triclinic Ba5Se3H2F10 in P1, #1
functional: evGW0 from r2SCAN
least direct gap by evGW0: 3.55 eV